Crystal & Symmetry & Functional & Result \\
\hline
LiTlNpBr5 & C2/c & r²SCAN+rVV10 & hole effective mass at 2 degrees from the crystallographic c direction 3.1 m_0; hole effective mass at 2 degrees from the direction perpendicular to the bc plane 32 m_0; hole mass along the b-axis 46 m_0 \\
AmTiSbO6 & P312, No. 149 & r²SCAN & hole effective mass m_h* in the (001) plane 8.7 m_0; hole mass parallel to the c-axis 8.2 m_0 \\
potassium cobalt neptunium chloride (KCoNpCl6) & P312, No. 149 & r²SCAN+U+rVV10 & hole effective mass m_h* in the (001) plane 27 m_0 \\
iron gold fluoride (FeAuF6) & R-3, No. 148 & r²SCAN+U & hole effective mass m_h* in the (001) plane 2.1 m_0; hole mass parallel to the c-axis 2.5 m_0 \\